Relaxed structures from a DFT study of these cases:
- an O vacancy with added Cl near the interface of HfO2/SiO2 on Si(001)
- an O vacancy near the interface of HfO2/SiO2 on Si(001)

They can include metastable forms and reference structures, such as a clean host or a free molecule. Learned potentials proposed many of the starting structures, and made any amorphous part.

A periodic cell (ClH4Hf33O129Si122, net moment 1 μB), relaxed in r2SCAN:
289
Lattice="10.8885 0 0 0 10.8885 0 1.0762 -0.3654 37.9438" pbc="T T T"
O 2.859 2.726 0.125
O 8.322 8.11 0.181
Si 9.465 9.266 0.247
Si 4.038 3.853 0.271
Si 1.596 1.732 0.403
Si 2.007 7.046 0.358
Si 4.108 9.384 0.401
Si 7.516 1.797 0.549
Si 7.204 6.969 0.481
Si 9.187 3.577 0.587
Si 0.247 8.145 1.525
Si 2.83 0.048 1.596
Si 5.679 2.777 1.635
Si 8.488 0.018 1.696
Si 3.031 5.461 1.702
Si 5.637 8.192 1.728
Si 0.106 2.763 1.839
Si 8.312 5.382 1.781
Si 4.277 1.374 2.959
Si 9.79 6.792 2.981
Si 1.534 9.526 2.982
Si 7.04 9.571 3.03
Si 6.931 4.097 3.142
Si 1.566 4.156 3.055
Si 4.345 6.799 3.111
Si 9.788 1.291 3.178
Si 5.635 0.023 4.368
Si 2.935 2.736 4.359
Si 8.353 2.7 4.426
Si 0.219 5.487 4.426
Si 2.916 8.184 4.371
Si 8.409 8.165 4.353
Si 5.645 5.459 4.515
Si 0.261 10.831 4.477
Si 4.29 9.537 5.747
Si 1.612 1.369 5.768
Si 6.986 1.357 5.771
Si 4.255 4.074 5.793
Si 9.737 4.087 5.759
Si 1.573 6.84 5.771
Si 7.056 6.831 5.779
Si 9.742 9.494 5.785
Si 2.956 0.016 7.14
Si 8.368 -0.008 7.106
Si 0.22 2.722 7.114
Si 5.64 2.72 7.131
Si 8.387 5.447 7.136
Si 2.912 5.464 7.127
Si 5.664 8.18 7.121
Si 0.213 8.154 7.155
Si 4.316 1.365 8.517
Si 9.728 1.359 8.467
Si 1.563 4.103 8.484
Si 7.003 4.082 8.481
Si 4.297 6.804 8.484
Si 9.736 6.798 8.513
Si 1.583 9.53 8.487
Si 7.031 9.531 8.489
Si 11.071 -0.024 9.822
Si 8.357 2.712 9.834
Si 2.958 2.772 9.832
Si 5.694 -0.004 9.857
Si 5.649 5.435 9.851
Si 11.074 5.426 9.861
Si 2.958 8.182 9.852
Si 8.377 8.171 9.868
Si 1.573 1.367 11.083
Si 7.032 1.352 11.241
Si 9.683 4.074 11.212
Si 1.546 6.824 11.167
Si 6.999 6.804 11.209
Si 4.372 9.513 11.224
Si 4.315 4.098 11.266
Si 9.718 9.535 11.258
Si 2.982 0.074 12.42
Si 11.07 2.643 12.45
Si 2.92 5.531 12.538
Si 5.694 2.701 12.627
Si 8.325 5.46 12.59
Si 11.109 8.168 12.582
Si 8.352 -0.011 12.66
Si 5.72 8.142 12.66
Si 1.543 4.049 13.701
Si 1.693 9.578 13.764
Si 4.304 1.313 13.941
Si 9.726 6.803 13.95
Si 9.807 1.301 13.956
Si 7.013 4.085 14.02
Si 4.219 6.873 14.002
Si 7.058 9.52 14.129
Si 2.652 2.541 15.068
Si 5.149 5.064 15.113
Si 10.944 5.17 15.078
Si 0.607 0.158 15.2
Si 8.732 2.954 15.198
Si 3.333 8.74 15.216
Si 5.133 10.387 15.231
Si 8.437 8.061 15.502
O 1.588 1.402 15.579
O 9.846 4.075 15.685
H 0.853 5.794 16.157
Cl 6.863 7.04 16.362
O 8.153 2.201 16.528
O 2.996 3.329 16.451
H 5.402 -0.087 16.639
O 11.337 10.25 16.634
O 4.948 5.261 16.729
O 2.596 8.621 16.706
O 9.256 8.314 16.911
Si 1.421 9.341 17.584
O 6.385 3.484 17.921
Si 7.817 2.731 18.019
Si 2.52 3.368 17.994
O 10.046 5.975 17.963
O 0.999 3.965 18.093
Si 5.222 4.581 18.162
Si 9.927 7.576 18.208
O 11.404 8.222 18.327
O 9.146 3.557 18.492
O 2.629 1.88 18.578
Si 10.45 4.543 18.639
O 3.743 4.177 18.722
O 2.115 10.226 18.744
O 7.483 1.502 18.983
O 5.894 5.543 19.28
Si 2.089 0.736 19.558
O 9.071 7.81 19.598
O 11.443 1.18 19.885
O 6.638 10.093 19.987
O 10.679 4.794 20.209
Si 7.519 0.555 20.275
O 9.104 0.237 20.489
Si 6.359 5.192 20.799
O 2.946 0.617 20.914
Si 10.383 1.014 21.067
O 7.805 4.542 21.081
Si 9.203 8.015 21.209
Hf 5.977 8.817 21.313
O 5.265 4.162 21.448
O 6.359 6.674 21.483
O 10.361 8.973 21.618
O 7.051 1.238 21.653
O 3.242 5.776 21.67
Hf 9.698 4.471 21.825
O 10.037 2.424 21.876
O 4.126 8.253 21.883
O 9.307 6.593 22.047
O 7.847 8.58 22.023
O 2.83 3.163 22.193
Si 3.873 4.383 22.204
O 1.532 7.706 22.173
O 11.043 0.294 22.362
Si 3 7.202 22.377
O 5.386 10.294 22.586
Hf 3.142 1.055 22.826
O 11.277 4.823 23.143
Hf 0.686 9.249 23.148
Hf 7.576 6.652 23.307
O 2.578 9.969 23.308
Hf 6.567 0.87 23.543
O 4.897 1.986 23.6
O 1.576 1.83 23.757
O 6.461 5.032 23.815
O 3.829 4.625 23.86
O 8.849 4.883 23.935
Hf 10.425 1.557 23.966
O 8.399 2.007 23.998
O 5.875 7.636 24.021
O 3.341 7.227 24.052
Hf 4.432 9.209 24.13
Hf 1.834 3.847 24.18
Hf 10.419 6.045 24.732
O 11.447 7.843 24.678
O 10.621 10.621 24.746
O 8.716 7.462 24.773
O 6.211 10.165 24.899
Hf 7.495 3.628 25.008
Hf 5.036 5.948 24.982
O 3.709 0.362 25.062
O 10.984 3.096 25.267
O 1.371 5.498 25.466
O 6.579 1.69 25.552
Hf 4.539 2.223 25.738
O 2.71 3.027 25.905
O 5.584 4.034 25.926
Hf 2.15 7.332 26.014
O 3.711 8.79 26.034
O 6.689 6.293 26.323
O 3.753 6.038 26.508
O 8.594 9.78 26.522
O 9.773 6.006 26.602
Hf 6.811 -0.231 26.762
Hf 8.29 7.599 26.774
Hf 10.512 10.432 26.797
O 1.447 0.789 26.852
O 7.989 3.773 26.902
O 1.276 9.135 26.872
Hf 3.012 10.489 26.908
O 9.915 1.465 27.037
Hf 0.929 2.728 27.16
O 4.688 0.898 27.357
O 6.487 8.829 27.558
Hf 6.501 4.929 27.887
O 9.97 7.957 28.012
O 1.938 6.915 28.072
O 7.261 1.145 28.195
O 10.381 3.929 28.202
O 2.231 3.803 28.321
Hf 8.867 2.511 28.378
O 4.898 3.671 28.438
Hf 3.37 5.482 28.491
O 8.013 6.188 28.544
Hf 9.944 5.869 28.747
O 5.216 6.396 28.847
O 2.764 9.733 28.868
O 10.609 10.344 28.878
Hf 0.827 8.524 28.978
Hf 5.591 1.889 29.205
O 0.914 1.879 29.347
O 7.288 3.485 29.402
Hf 5.757 8.337 29.387
O 5.404 10.496 29.662
O 3.719 1.518 29.895
O 11.058 6.949 30.11
Hf 2.347 2.98 30.2
O 9.269 1.895 30.272
O 2.903 5.121 30.379
O 7.371 8.209 30.367
Hf 3.6 10.374 30.521
Hf 10.89 0.502 30.585
O 9.526 4.679 30.737
O 4.396 8.48 30.887
O 0.912 9.373 30.885
O 5.84 2.515 31.235
Hf 7.918 3.257 31.393
O 1.934 0.869 31.602
O 1.044 3.701 31.649
Si 7.7 8.413 31.936
Si 10.566 4.516 31.955
O 3.49 3.388 32.071
O 7.062 4.939 32.072
Hf 11.154 7.878 32.137
O 9.162 7.854 32.2
O 9.87 0.103 32.273
O 2.385 7.221 32.253
O 7.45 9.962 32.303
Si 4.82 2.607 32.51
Hf 2.504 5.194 32.456
O 7.796 1.717 32.623
O 11.225 5.826 32.62
O 3.198 9.845 32.695
O 6.491 7.6 32.756
Si 8.395 0.256 32.915
O 4.25 1.122 32.878
O 4.714 5.952 32.94
Si 2.735 0.483 32.99
Hf 4.045 7.961 32.955
O 9.748 3.601 33.058
Si 6.364 5.947 33.09
O 5.432 3.32 33.843
O 11.185 8.727 33.927
O 1.913 0.783 34.311
O 2.426 5.205 34.416
O 8.249 0.071 34.538
O 7.173 5.841 34.503
Si 9.97 3.444 34.719
O 3.402 7.624 34.811
O 11.495 2.888 35.06
O 8.774 2.516 35.247
O 9.245 7.471 35.234
O 3.475 2.544 35.321
O 9.627 4.919 35.274
Si 1.944 1.962 35.436
Si 5.102 2.801 35.37
Si 2.429 6.458 35.435
Si 10.742 8.143 35.356
O 6.186 1.572 35.517
Si 8.473 6.064 35.466
Si 7.8 1.246 35.551
O 11.81 6.984 35.724
O 5.432 3.809 36.611
O 10.797 9.227 36.595
O 1.853 1.272 36.9
O 2.859 5.888 36.897
O 8.151 0.782 37.048
O 7.854 5.994 36.967
H 5.835 9.59 37.135
H 10.75 3.636 37.203
O 4.103 7.882 37.867

A periodic cell (ClH4Hf33O129Si122, net moment 1 μB), relaxed in r2SCAN:
289
Lattice="10.8885 0 0 0 10.8885 0 1.0762 -0.3654 37.9438" pbc="T T T"
O 2.847 2.757 0.128
O 8.306 8.14 0.175
Si 9.459 9.287 0.236
Si 4.032 3.876 0.265
Si 1.588 1.755 0.402
Si 2.001 7.067 0.357
Si 4.095 9.41 0.39
Si 7.51 1.817 0.549
Si 7.196 6.991 0.471
Si 9.179 3.6 0.58
Si 0.237 8.169 1.518
Si 2.822 0.075 1.591
Si 5.672 2.804 1.63
Si 8.485 0.042 1.694
Si 3.03 5.487 1.702
Si 5.627 8.22 1.715
Si 0.097 2.791 1.833
Si 8.305 5.408 1.771
Si 4.264 1.405 2.951
Si 1.554 4.187 3.049
Si 9.777 6.82 2.972
Si 1.521 9.558 2.975
Si 7.026 9.599 3.021
Si 6.921 4.132 3.135
Si 4.338 6.835 3.108
Si 9.778 1.324 3.175
Si 8.395 8.191 4.344
Si 5.62 0.056 4.359
Si 8.341 2.736 4.42
Si 2.92 2.766 4.353
Si 0.205 5.52 4.418
Si 2.904 8.22 4.364
Si 0.251 -0.023 4.473
Si 5.642 5.498 4.513
Si 4.273 9.578 5.743
Si 1.598 1.404 5.77
Si 6.966 1.396 5.758
Si 4.242 4.113 5.775
Si 9.723 4.124 5.756
Si 1.555 6.88 5.759
Si 7.052 6.867 5.79
Si 9.721 9.528 5.768
Si 8.345 0.027 7.084
Si 2.941 0.053 7.147
Si 0.203 2.762 7.112
Si 5.623 2.764 7.118
Si 2.899 5.505 7.104
Si 5.653 8.23 7.115
Si 11.079 8.195 7.141
Si 8.384 5.478 7.154
Si 9.694 1.392 8.444
Si 4.303 1.421 8.512
Si 6.981 4.11 8.488
Si 1.554 4.154 8.468
Si 4.28 6.846 8.458
Si 9.735 6.847 8.524
Si 1.548 9.568 8.482
Si 7.012 9.59 8.489
Si 11.025 0.022 9.808
Si 8.328 2.72 9.838
Si 2.943 2.831 9.825
Si 5.625 5.491 9.836
Si 2.937 8.214 9.824
Si 5.682 0.071 9.865
Si 11.099 5.485 9.869
Si 8.35 8.217 9.86
Si 1.531 1.43 11.044
Si 9.676 4.113 11.149
Si 1.597 6.856 11.21
Si 6.96 6.862 11.198
Si 4.325 9.575 11.168
Si 7.013 1.387 11.315
Si 4.302 4.162 11.264
Si 9.682 9.576 11.255
Si 2.925 0.124 12.358
Si 11.044 2.711 12.42
Si 8.328 5.498 12.518
Si 11.1 8.216 12.549
Si 2.969 5.567 12.636
Si 5.637 8.223 12.61
Si 8.308 -0.039 12.738
Si 5.674 2.815 12.659
Si 1.486 4.118 13.719
Si 1.642 9.65 13.731
Si 4.228 1.389 13.847
Si 9.709 6.84 13.834
Si 9.768 1.375 13.908
Si 7.038 4.217 14.036
Si 4.28 6.973 14.092
Si 6.912 9.472 14.19
Si 2.591 2.564 15.046
Si 0.527 0.235 15.145
Si 10.879 5.27 15.089
Si 8.725 3.013 15.184
Si 3.24 8.834 15.228
Si 5.011 10.518 15.2
Si 6.001 5.928 15.354
O 1.548 1.432 15.6
O 9.823 4.139 15.693
Si 7.382 7.832 16.001
H 0.787 5.904 16.162
O 3.096 3.331 16.386
O 8.204 2.193 16.498
O 11.129 10.309 16.542
H 5.287 0.184 16.551
O 5.265 5.432 16.738
O 2.404 8.691 16.666
O 8.726 7.767 16.953
Cl 5.962 8.434 17.47
Si 1.184 9.386 17.508
Si 2.649 3.353 17.942
O 6.539 3.53 17.92
Si 7.911 2.681 18.015
O 1.127 3.947 18.082
Si 5.386 4.639 18.128
O 10.085 5.842 18.059
O 11.077 8.267 18.123
Si 9.713 7.405 18.202
O 2.721 1.859 18.54
O 9.291 3.397 18.519
O 3.891 4.186 18.604
Si 10.563 4.422 18.686
O 1.856 10.253 18.701
O 7.495 1.454 18.953
O 5.992 5.543 19.324
Si 2.067 0.756 19.514
O 8.982 7.678 19.653
O 0.596 1.344 19.91
O 6.721 10.071 20.026
Si 7.575 0.546 20.274
O 10.785 4.659 20.258
O 9.172 0.264 20.464
Si 6.416 5.15 20.836
O 2.942 0.555 20.854
Si 10.432 1.041 21.075
O 7.862 4.494 21.102
Si 9.207 7.96 21.24
Hf 6.026 8.764 21.295
O 5.306 4.119 21.454
O 6.406 6.623 21.537
O 10.378 8.931 21.581
O 7.105 1.233 21.651
O 3.28 5.731 21.669
O 10.058 2.4 21.95
Hf 9.744 4.445 21.856
O 4.175 8.206 21.895
O 9.347 6.556 22.101
O 1.574 7.675 22.14
O 7.872 8.538 22.073
O 2.859 3.12 22.163
Si 3.905 4.334 22.2
O 11.1 0.265 22.334
Si 3.036 7.159 22.372
O 5.438 10.24 22.568
Hf 3.146 1.014 22.774
Hf 0.715 9.209 23.115
O 11.316 4.81 23.165
O 2.607 9.932 23.279
Hf 7.598 6.615 23.354
Hf 6.593 0.831 23.528
O 4.906 1.923 23.569
O 1.611 1.799 23.752
O 6.487 4.981 23.831
O 3.856 4.565 23.859
Hf 10.455 1.516 23.976
O 8.428 1.952 24.026
O 8.879 4.843 23.97
O 3.362 7.177 24.047
O 5.897 7.588 24.061
Hf 4.462 9.169 24.117
Hf 1.859 3.811 24.189
Hf 10.445 6.017 24.748
O 11.485 7.806 24.654
O 10.65 10.569 24.731
O 8.749 7.438 24.801
O 6.227 10.13 24.893
Hf 7.518 3.581 25.023
Hf 5.053 5.896 24.993
O 3.72 0.319 25.055
O 11.011 3.055 25.267
O 6.584 1.653 25.539
O 1.392 5.46 25.487
Hf 4.546 2.177 25.707
O 2.727 2.995 25.915
O 5.598 3.988 25.942
Hf 2.173 7.301 26.013
O 3.726 8.756 26.022
O 6.713 6.252 26.33
O 3.774 6.007 26.515
O 8.609 9.754 26.524
O 9.801 5.978 26.621
O 1.46 0.757 26.848
Hf 8.307 7.571 26.792
Hf 10.53 10.399 26.79
Hf 6.826 10.629 26.755
O 8.005 3.74 26.914
O 1.29 9.101 26.866
Hf 3.028 10.458 26.895
O 9.928 1.432 27.029
Hf 0.949 2.697 27.167
O 4.694 0.881 27.349
O 6.498 8.804 27.557
Hf 6.518 4.901 27.9
O 9.982 7.934 28.021
O 1.959 6.893 28.074
O 7.268 1.118 28.189
O 10.395 3.894 28.207
O 2.244 3.781 28.327
Hf 8.883 2.474 28.377
O 4.908 3.665 28.471
Hf 3.391 5.457 28.5
O 8.032 6.158 28.556
Hf 9.964 5.837 28.754
O 5.234 6.38 28.854
O 2.781 9.706 28.861
O 10.628 10.32 28.873
Hf 0.846 8.498 28.974
Hf 5.599 1.866 29.203
O 0.93 1.852 29.347
O 7.306 3.452 29.404
Hf 5.766 8.322 29.388
O 5.409 10.479 29.661
O 3.729 1.497 29.897
O 11.078 6.925 30.113
Hf 2.358 2.959 30.205
O 9.283 1.866 30.274
O 2.906 5.104 30.386
O 7.385 8.204 30.363
Hf 3.602 10.354 30.518
Hf 10.903 0.477 30.584
O 9.541 4.655 30.737
O 4.404 8.464 30.889
O 0.934 9.351 30.882
O 5.853 2.489 31.237
Hf 7.931 3.233 31.392
O 1.947 0.85 31.605
O 1.055 3.677 31.657
Si 7.714 8.395 31.933
Si 10.578 4.496 31.957
O 3.503 3.37 32.071
O 7.07 4.917 32.066
Hf 11.168 7.858 32.132
O 9.175 7.831 32.193
O 9.884 0.079 32.276
O 2.396 7.203 32.257
O 7.465 9.941 32.316
Si 4.833 2.588 32.51
Hf 2.516 5.176 32.461
O 7.811 1.697 32.626
O 11.237 5.806 32.621
O 6.502 7.579 32.746
O 3.209 9.829 32.7
Si 8.411 0.237 32.921
O 4.261 1.107 32.888
O 4.723 5.934 32.941
Si 2.747 0.467 32.993
Hf 4.057 7.946 32.953
O 9.753 3.589 33.06
Si 6.373 5.927 33.083
O 5.443 3.31 33.84
O 11.196 8.719 33.918
O 1.922 0.774 34.312
O 2.433 5.198 34.424
O 8.26 0.063 34.546
O 7.184 5.828 34.496
Si 9.975 3.439 34.72
O 3.413 7.616 34.812
O 11.501 2.883 35.056
O 9.253 7.468 35.228
O 3.481 2.54 35.319
O 8.779 2.513 35.25
O 9.633 4.914 35.274
Si 10.749 8.142 35.349
Si 1.949 1.959 35.431
Si 5.108 2.798 35.367
Si 2.436 6.456 35.436
O 6.191 1.569 35.52
Si 8.481 6.061 35.459
Si 7.804 1.243 35.552
O 11.817 6.987 35.726
O 5.433 3.814 36.603
O 10.797 9.234 36.583
O 1.852 1.279 36.899
O 2.862 5.895 36.903
O 7.856 6.005 36.959
O 8.15 0.787 37.054
H 5.817 9.618 37.122
H 10.745 3.656 37.196
O 4.088 7.909 37.861

A periodic cell (ClH4Hf33O129Si122, charge +1), relaxed in r2SCAN:
289
Lattice="10.8885 0 0 0 10.8885 0 1.0762 -0.3654 37.9438" pbc="T T T"
O 2.848 2.763 0.145
O 8.31 8.145 0.192
Si 9.463 9.291 0.227
Si 4.035 3.88 0.255
Si 2.006 7.069 0.344
Si 1.589 1.758 0.394
Si 4.101 9.415 0.381
Si 7.515 1.821 0.537
Si 7.199 6.992 0.464
Si 9.185 3.606 0.571
Si 0.243 8.172 1.514
Si 2.827 0.079 1.585
Si 5.677 2.808 1.625
Si 8.489 0.047 1.689
Si 3.034 5.491 1.697
Si 5.63 8.224 1.71
Si 0.098 2.794 1.831
Si 8.311 5.409 1.769
Si 4.269 1.408 2.943
Si 1.558 4.191 3.039
Si 9.782 6.824 2.965
Si 1.526 9.562 2.966
Si 7.03 9.603 3.012
Si 6.925 4.135 3.13
Si 4.34 6.84 3.101
Si 9.779 1.327 3.17
Si 2.924 2.77 4.346
Si 8.399 8.195 4.338
Si 5.624 0.06 4.353
Si 8.343 2.74 4.419
Si 0.209 5.522 4.413
Si 2.908 8.226 4.361
Si 0.255 -0.021 4.467
Si 5.645 5.502 4.508
Si 9.727 4.128 5.749
Si 4.279 9.584 5.735
Si 1.602 1.407 5.761
Si 6.968 1.397 5.753
Si 4.246 4.115 5.767
Si 1.559 6.884 5.751
Si 7.055 6.871 5.782
Si 9.725 9.532 5.761
Si 8.348 0.029 7.081
Si 2.946 0.06 7.141
Si 0.206 2.764 7.108
Si 5.623 2.765 7.114
Si 2.904 5.51 7.1
Si 8.387 5.481 7.149
Si 5.658 8.236 7.113
Si 11.083 8.198 7.136
Si 9.699 1.395 8.439
Si 4.305 1.423 8.509
Si 6.983 4.112 8.479
Si 1.562 4.154 8.459
Si 4.288 6.846 8.452
Si 9.737 6.85 8.514
Si 1.553 9.573 8.47
Si 7.016 9.594 8.486
Si 11.032 0.026 9.805
Si 8.325 2.723 9.835
Si 2.947 2.836 9.828
Si 5.632 5.491 9.835
Si 2.943 8.224 9.816
Si 5.687 0.076 9.866
Si 11.102 5.486 9.863
Si 8.356 8.215 9.858
Si 1.537 1.43 11.041
Si 9.691 4.105 11.14
Si 1.616 6.843 11.189
Si 6.966 6.863 11.195
Si 4.335 9.573 11.163
Si 9.684 9.579 11.244
Si 7.016 1.389 11.317
Si 4.312 4.162 11.263
Si 2.936 0.127 12.357
Si 11.041 2.702 12.43
Si 8.319 5.483 12.531
Si 11.131 8.237 12.539
Si 2.98 5.575 12.639
Si 5.639 8.216 12.611
Si 8.315 -0.04 12.734
Si 5.683 2.823 12.671
Si 1.501 4.112 13.698
Si 9.846 6.732 13.742
Si 1.667 9.654 13.738
Si 4.24 1.386 13.845
Si 9.768 1.363 13.914
Si 7.043 4.212 14.073
Si 4.285 6.973 14.1
Si 6.931 9.456 14.177
Si 2.592 2.557 15.067
Si 10.912 5.231 15.143
Si 0.525 0.223 15.151
Si 8.729 2.986 15.209
Si 3.25 8.829 15.244
Si 5.024 10.513 15.205
Si 5.982 5.922 15.381
O 1.539 1.43 15.591
O 9.846 4.106 15.701
Si 7.35 7.827 16.047
H 0.828 5.874 16.197
O 3.086 3.329 16.396
H 5.326 0.183 16.547
O 8.216 2.162 16.516
O 11.133 10.292 16.538
O 2.408 8.683 16.669
O 5.223 5.441 16.75
O 8.727 7.737 16.934
Cl 5.957 8.457 17.486
Si 1.182 9.372 17.52
O 6.551 3.55 17.863
Si 7.903 2.675 18.029
Si 2.643 3.336 17.963
O 10.08 5.82 18.041
O 1.123 3.936 18.087
Si 5.381 4.631 18.136
O 11.074 8.243 18.104
Si 9.71 7.383 18.205
O 2.71 1.834 18.532
O 9.29 3.382 18.522
O 3.895 4.158 18.614
Si 10.559 4.41 18.703
O 1.849 10.238 18.707
O 7.439 1.473 18.971
O 5.995 5.533 19.321
Si 2.061 0.742 19.53
O 8.972 7.667 19.64
O 0.591 1.333 19.913
O 6.702 10.066 20.027
Si 7.556 0.542 20.281
O 10.782 4.665 20.264
O 9.159 0.274 20.426
Si 6.418 5.153 20.842
O 2.941 0.545 20.86
Si 10.414 1.038 21.071
O 7.863 4.491 21.089
Si 9.207 7.959 21.234
Hf 6.018 8.773 21.326
O 5.306 4.122 21.453
O 6.413 6.631 21.529
O 10.389 8.923 21.543
O 7.107 1.218 21.665
O 3.278 5.728 21.664
O 10.046 2.4 21.939
Hf 9.738 4.442 21.869
O 4.164 8.204 21.871
O 9.341 6.556 22.091
O 1.568 7.668 22.137
O 7.881 8.548 22.071
O 2.867 3.114 22.162
Si 3.905 4.335 22.202
O 11.061 0.254 22.334
Si 3.033 7.158 22.367
O 5.412 10.256 22.579
Hf 3.156 1.01 22.787
Hf 0.706 9.203 23.107
O 11.315 4.807 23.162
O 2.594 9.928 23.278
Hf 7.6 6.625 23.357
Hf 6.591 0.831 23.547
O 4.91 1.934 23.581
O 1.603 1.792 23.737
O 6.487 4.99 23.824
O 3.852 4.57 23.858
Hf 10.448 1.51 23.978
O 8.424 1.957 24.026
O 8.878 4.845 23.963
O 3.362 7.184 24.042
O 5.893 7.601 24.043
Hf 4.448 9.176 24.129
Hf 1.857 3.806 24.186
O 11.483 7.803 24.65
O 10.647 10.566 24.731
Hf 10.446 6.014 24.751
O 8.752 7.44 24.8
O 6.223 10.13 24.899
O 3.717 0.317 25.048
Hf 7.514 3.585 25.021
Hf 5.051 5.903 24.987
O 11.01 3.053 25.262
O 6.585 1.654 25.549
O 1.393 5.458 25.484
Hf 4.547 2.182 25.717
O 2.724 2.99 25.909
O 5.596 3.992 25.933
Hf 2.169 7.299 26.012
O 3.724 8.756 26.027
O 6.711 6.254 26.322
O 3.774 6.009 26.511
O 8.605 9.754 26.525
O 9.8 5.976 26.621
O 1.456 0.757 26.846
Hf 8.305 7.573 26.794
Hf 10.525 10.399 26.789
Hf 6.822 10.625 26.764
O 8.004 3.741 26.911
O 1.286 9.1 26.864
Hf 3.022 10.458 26.897
O 9.925 1.433 27.026
Hf 0.944 2.697 27.165
O 4.69 0.876 27.348
O 6.5 8.795 27.558
Hf 6.515 4.902 27.895
O 9.98 7.933 28.021
O 1.954 6.889 28.071
O 7.267 1.116 28.194
O 10.393 3.893 28.207
O 2.244 3.777 28.324
Hf 8.88 2.474 28.376
O 4.908 3.657 28.457
Hf 3.387 5.455 28.495
O 8.029 6.159 28.552
Hf 9.961 5.836 28.754
O 5.231 6.374 28.851
O 2.775 9.705 28.858
O 10.625 10.319 28.873
Hf 0.843 8.497 28.972
Hf 5.597 1.865 29.201
O 0.928 1.851 29.346
O 7.303 3.454 29.401
Hf 5.767 8.315 29.388
O 5.406 10.47 29.654
O 3.729 1.494 29.899
O 11.074 6.925 30.114
Hf 2.357 2.956 30.203
O 9.28 1.867 30.274
O 2.906 5.103 30.382
O 7.385 8.201 30.366
Hf 3.601 10.35 30.514
Hf 10.9 0.476 30.582
O 9.538 4.655 30.738
O 4.402 8.459 30.888
O 0.934 9.352 30.88
O 5.854 2.487 31.235
Hf 7.929 3.233 31.388
O 1.945 0.851 31.605
O 1.055 3.679 31.655
Si 7.712 8.397 31.935
Si 10.578 4.497 31.955
O 3.503 3.371 32.07
O 7.071 4.917 32.069
Hf 11.166 7.857 32.125
O 9.173 7.835 32.202
O 9.883 0.079 32.276
O 2.394 7.204 32.257
O 7.461 9.943 32.316
Si 4.832 2.588 32.506
Hf 2.515 5.177 32.454
O 7.812 1.701 32.633
O 11.235 5.807 32.622
O 6.5 7.58 32.748
O 3.211 9.831 32.698
Si 8.409 0.238 32.918
O 4.26 1.111 32.896
O 4.721 5.934 32.942
Hf 4.057 7.946 32.947
Si 2.747 0.468 32.99
O 9.756 3.589 33.062
Si 6.372 5.928 33.081
O 5.442 3.312 33.838
O 11.203 8.716 33.918
O 1.923 0.775 34.312
O 2.428 5.195 34.422
O 8.261 0.063 34.546
O 7.183 5.83 34.498
Si 9.976 3.44 34.716
O 3.414 7.617 34.813
O 11.5 2.885 35.066
O 9.256 7.469 35.237
O 3.482 2.541 35.331
O 8.783 2.515 35.26
O 9.635 4.914 35.279
Si 10.754 8.14 35.343
Si 1.949 1.96 35.425
Si 5.108 2.799 35.359
Si 2.436 6.456 35.427
Si 7.805 1.245 35.544
O 6.192 1.573 35.526
Si 8.482 6.061 35.453
O 11.821 6.99 35.741
O 5.433 3.816 36.601
O 10.798 9.237 36.582
O 1.852 1.281 36.9
O 2.868 5.893 36.899
O 7.86 6.006 36.96
O 8.148 0.787 37.053
H 5.825 9.623 37.116
H 10.763 3.673 37.196
O 4.092 7.914 37.864
